HfTiS4 (C2/m), sheet, 1 layer / r2SCAN+D3(BJ) / formation energy: -1.64 eV/atom
baryte (BaSO4), (100) facet, 13.3 Å thin film / r2SCAN / surface energy: 0.66 J/m2